We ran SevenNet-0+D3(BJ) (machine-learned potential) on the (001) surface of Mg2ZnO3 [Immm] (9.1 Å film) and found that its surface formation energy is 2.5 J/m2.